According to r²SCAN+rVV10, the (10-11) surface of BaTiSe3 (space group P63/mmc) (ending in BaSe over Ti and, on the other side, ending in 2 Se over Ti) has a mean surface excess energy per unit area of 0.55 J m-2 and a mean direction-averaged surface stress (tensile positive) of 0.7 N/m.

According to r²SCAN, the (01-12) facet of rhombohedral NiGaV<sub>3</sub>Se<sub>8</sub> (space group R3m, no. 160) (terminated by 2 Se over NiSe<sub>2</sub> and, on the other side, terminated by 4 Se over 2 V) has a mean surface excess energy per unit area of 0.29 J m-2 and a mean direction-averaged surface stress (tensile positive) of 1.1 N/m.

At the r²SCAN level, the (10-11) facet of MAX-phase Ti<sub>2</sub>AlN (terminated by N over Al and, on the other side, terminated by Al over Ti) shows a mean surface excess energy per unit area of 2.14 J m-2 and a mean direction-averaged surface stress (tensile positive) of 1.0 N/m.

According to r²SCAN, the (0001) surface of Zr6InSn (space group P-6m2) (ending in Zr3In over Zr3Sn and, on the other side, ending in Zr3Sn over Zr3In) has a mean surface excess energy per unit area of 1.59 J m-2 and a mean direction-averaged surface stress (tensile positive) of 1.5 N/m.

At the r²SCAN level, the (011) facet of orthorhombic Sr<sub>3</sub>GaAlSn<sub>2</sub> (space group Imm2, no. 44) (terminated by Sr over Sn and Ga and, on the other side, terminated by Sr over Sr, Sn and Al) shows a mean surface excess energy per unit area of 0.84 J m-2 and a mean direction-averaged surface stress (tensile positive) of 0.2 N/m.

At the r²SCAN+rVV10 level, the (0001) facet of hexagonal WSe<sub>2</sub> (tungsten(IV) selenide) (space group P6<sub>3</sub>mc, no. 186) (terminated by Se over W, Se and Se) shows a mean surface excess energy per unit area of 0.18 J m-2, a work of cleavage of 22.2 meV Å⁻² and a mean direction-averaged surface stress (tensile positive) of 0.1 N/m.

According to r²SCAN, the (111) facet of cubic La<sub>4</sub>MgCo (space group F-43m, no. 216) (terminated by 3 La over Mg, 3 La and 3 Co and, on the other side, terminated by 3 La over Mg<sub>3</sub>Co) has a mean surface excess energy per unit area of 0.75 J m-2 and a mean direction-averaged surface stress (tensile positive) of 0.6 N/m.

At the r²SCAN level, the (10-11) facet of 6H-perovskite Ba<sub>3</sub>NiIr<sub>2</sub>O<sub>9</sub> (terminated by Ba<sub>2</sub>O<sub>6</sub> over Ir and, on the other side, terminated by BaO over Ni) shows a mean surface excess energy per unit area of 0.86 J m-2 and a mean direction-averaged surface stress (tensile positive) of 0.6 N/m.

According to r²SCAN+rVV10, the (0001) facet of hexagonal CaAgBi (space group P6<sub>3</sub>mc, no. 186) (terminated by Ag over Bi and, on the other side, terminated by Ca over Bi) has a mean surface excess energy per unit area of 0.99 J m-2 and a mean direction-averaged surface stress (tensile positive) of -0.1 N/m.

According to r²SCAN, the (110) facet of tetragonal ZnBe<sub>3</sub>O<sub>4</sub> (space group I-42m, no. 121) (terminated by O over 2 Be and, on the other side, terminated by ZnBeO<sub>2</sub> over O) has a mean surface excess energy per unit area of 1.35 J m-2, a position of filled surface states above the valence band edge of 0.17 eV, an offset of the empty surface band minimum below the bulk CBM of 1.05 eV and a mean direction-averaged surface stress (tensile positive) of 0.1 N/m.

According to r²SCAN, the (11-20) facet of hexagonal Y<sub>3</sub>FeGa<sub>3</sub>Ge<sub>2</sub> (space group P-62m, no. 189) (terminated by Ga over 2 Y and, on the other side, terminated by 2 Ga over FeGe<sub>2</sub>) has a mean surface excess energy per unit area of 1.17 J m-2 and a mean direction-averaged surface stress (tensile positive) of 0.5 N/m.

According to r²SCAN, the (11-21) facet of hexagonal ThCoGa (space group P-62m, no. 189) (terminated by Ga over Co and, on the other side, terminated by 2 Co over 2 Th) has a mean surface excess energy per unit area of 1.37 J m-2 and a mean direction-averaged surface stress (tensile positive) of 1.7 N/m.

At the r²SCAN level, the (101) facet of tetragonal Ba<sub>2</sub>IrO<sub>4</sub> (space group I4/mmm, no. 139) (terminated by half a layer of Ba over O) shows a mean surface excess energy per unit area of 0.94 J m-2 and a mean direction-averaged surface stress (tensile positive) of 2.2 N/m.

According to r²SCAN, the (101) facet of tetragonal Hf<sub>4</sub>FeCo (space group I422, no. 97) (terminated by Hf over Fe and, on the other side, terminated by Hf over Co) has a mean surface excess energy per unit area of 2.06 J m-2 and a mean direction-averaged surface stress (tensile positive) of 1.6 N/m.

According to r²SCAN, the (10-11) facet of zirconium thallium carbide MAX phase (terminated by Zr over C and, on the other side, terminated by Tl over Zr and C) has a mean surface excess energy per unit area of 1.83 J m-2 and a mean direction-averaged surface stress (tensile positive) of 1.9 N/m.

According to r²SCAN, the (001) surface of CaCu2Ge2 (space group I4/mmm) (ending in Ca over Ge and, on the other side, ending in Ge over 2 Cu) has a mean surface excess energy per unit area of 1.23 J m-2 and a mean direction-averaged surface stress (tensile positive) of -0.5 N/m.

According to r²SCAN, the (001) facet of monoclinic CuGeSiP<sub>3</sub> (space group Cm, no. 8) (terminated by half a layer of Cu over P) has a mean surface excess energy per unit area of 1.05 J m-2 and a mean direction-averaged surface stress (tensile positive) of 1.4 N/m.

At the r²SCAN level, the (110) facet of orthorhombic BaAg<sub>3</sub>Al<sub>2</sub> (space group Cmcm, no. 63) (terminated by half a layer of Ag over Ag and, on the other side, terminated by half a layer of Ag over Ba) shows a mean surface excess energy per unit area of 0.81 J m-2 and a mean direction-averaged surface stress (tensile positive) of 0.4 N/m.

At the r²SCAN level, the (100) facet of monoclinic Ca<sub>3</sub>YV<sub>4</sub>O<sub>12</sub> (space group Pm, no. 6) (terminated by 2 O over O, CaYV<sub>2</sub>, O, 2 O, 2 O and O and, on the other side, terminated by 2 O over O) shows a mean surface excess energy per unit area of 1.35 J m-2 and a mean direction-averaged surface stress (tensile positive) of 0.1 N/m.

At the r²SCAN+rVV10 level, the (10-1) facet of triclinic C<sub>30</sub>H<sub>28</sub>Co<sub>2</sub>N<sub>6</sub>O<sub>10</sub> (space group P-1, no. 2) (terminated by H (out of CH<sub>2</sub>) over 3 H (out of C<sub>2</sub>H<sub>3</sub>O), C<sub>2</sub>H<sub>2</sub> (out of C<sub>3</sub>H<sub>3</sub>), C, 2 N (out of CoHN<sub>2</sub>), 2 C (out of C<sub>2</sub>O), CO (out of CNO), 2 H, C (out of CH), H, H, O, H, CH, half a layer of H, CN (out of CNO), C<sub>2</sub>O, CoHN<sub>2</sub>, C, C<sub>3</sub>H<sub>2</sub> (out of C<sub>3</sub>H<sub>3</sub>) and C<sub>2</sub>H<sub>3</sub>O and, on the other side, terminated by H (out of C<sub>3</sub>H<sub>3</sub>) over O (out of CNO), half a layer of H, H, O, H (out of CH), N (out of CNO), O (out of C<sub>2</sub>O), CoH (out of CoHN<sub>2</sub>), CH (out of C<sub>3</sub>H<sub>3</sub>), C<sub>2</sub>O (out of C<sub>2</sub>H<sub>3</sub>O), 2 C, CH (out of CH<sub>2</sub>) and C) shows a mean surface excess energy per unit area of 0.28 J m-2, a position of filled surface states above the valence band edge of 0.16 eV, an offset of the empty surface band minimum below the bulk CBM of 0.40 eV and a mean direction-averaged surface stress (tensile positive) of -0.1 N/m.

According to r²SCAN, the (0001) facet of hexagonal LiErGe (space group P-62m, no. 189) (terminated by Li<sub>3</sub>Ge<sub>2</sub> over Er<sub>3</sub>Ge and, on the other side, terminated by Er<sub>3</sub>Ge over Li<sub>3</sub>Ge<sub>2</sub>) has a mean surface excess energy per unit area of 1.61 J m-2 and a mean direction-averaged surface stress (tensile positive) of 0.5 N/m.

At the r²SCAN level, the (01-15) facet of shandite-type Co<sub>3</sub>InSnS<sub>2</sub> (terminated by CoSn over S and, on the other side, terminated by S over Co<sub>2</sub>In) shows a mean surface excess energy per unit area of 1.05 J m-2 and a mean direction-averaged surface stress (tensile positive) of 0.7 N/m.

At the r²SCAN level, the (100) surface of Ca6InO8 (space group Fm-3m) (ending in O over Ca4O2 and, on the other side, ending in Ca2InO4 over O) shows a mean surface excess energy per unit area of 0.74 J m-2 and a mean direction-averaged surface stress (tensile positive) of 1.7 N/m.

According to r²SCAN+rVV10, the (210) surface of InAl3Sb4 (space group P-43m) (ending in Sb over InAl and, on the other side, ending in Sb over 2 Al) has a mean surface excess energy per unit area of 0.88 J m-2, an offset of the empty surface band minimum below the bulk CBM of 0.53 eV and a mean direction-averaged surface stress (tensile positive) of 1.5 N/m.

At the r²SCAN level, the (110) surface of La2YSi2 (space group P4/mbm) (ending in 2 Y over La and, on the other side, ending in La over Si) shows a mean surface excess energy per unit area of 1.24 J m-2 and a mean direction-averaged surface stress (tensile positive) of 1.2 N/m.

At the r²SCAN+U level, the (1-11) surface of MgFeSn2O6 (space group P1) (ending in O over 2 O) shows a mean surface excess energy per unit area of 1.12 J m-2 and a mean direction-averaged surface stress (tensile positive) of 1.7 N/m.

At the r²SCAN level, the (110) facet of tetragonal ScNb<sub>4</sub>C<sub>4</sub> (space group I4/m, no. 87) (terminated by Sc over NbC and, on the other side, terminated by NbC over C) shows a mean surface excess energy per unit area of 2.36 J m-2 and a mean direction-averaged surface stress (tensile positive) of 2.1 N/m.

According to r²SCAN+rVV10, the (101) surface of Al2SbP (space group I-42d) (ending in half a plane of Sb over Al) has a mean surface excess energy per unit area of 1.23 J m-2, a position of filled surface states above the valence band edge of 0.55 eV, an offset of the empty surface band minimum below the bulk CBM of 0.50 eV and a mean direction-averaged surface stress (tensile positive) of 1.3 N/m.

According to r²SCAN, the (001) facet of tetragonal FePd<sub>7</sub> (space group I4/mmm, no. 139) (terminated by 2 Pd over 2 Pd and FePd and, on the other side, terminated by 2 Pd over FePd) has a mean surface excess energy per unit area of 1.70 J m-2 and a mean direction-averaged surface stress (tensile positive) of 1.9 N/m.

At the r²SCAN level, the (20-1) facet of monoclinic Y<sub>2</sub>MnCoSi<sub>2</sub>C (space group Cm, no. 8) (terminated by C over Y and Mn and, on the other side, terminated by Y over Co) shows a mean surface excess energy per unit area of 1.99 J m-2 and a mean direction-averaged surface stress (tensile positive) of 0.6 N/m.

At the r²SCAN level, the (10-11) surface of Ti5Si3 (space group P63/mcm) (ending in Si over Ti and, on the other side, ending in 2 Ti over Si) shows a mean surface excess energy per unit area of 2.39 J m-2 and a mean direction-averaged surface stress (tensile positive) of 1.5 N/m.

At the r²SCAN+rVV10 level, the (001) facet of monoclinic BiAsN (space group Cm, no. 8) (terminated by Bi over As and, on the other side, terminated by N over N) shows a mean surface excess energy per unit area of 0.069 J m-2, a work of cleavage of 8.7 meV Å⁻² and a mean direction-averaged surface stress (tensile positive) of 0.0 N/m.